Calculations on the neutral O interstitial in PbCd3S4 (Pm) (32-atom host supercell, chemical potentials taken from the elemental phases) with DFT (PBEsol) yield a formation energy of 0.10 eV.
With DFT (r2SCAN), we obtain for Ta substituting for vanadium in Ca2VN3 (Cmc2_1) (1/6 substitution) a substitution energy of -0.53 eV.
Calculations on a RhPtGe2(010) slab (Pmn2_1) (5.5 Å thick film) with hybrid DFT (HSE06) (remark: doubtful: it includes the strain energy of another functional's geometry) yield a surface energy of 2.00 J/m².
With DFT (LDA), we obtain for Ba2AuSe (Pmmn) (remark: doubtful: it includes the strain energy of another functional's geometry) a formation energy of -1.32 eV per atom.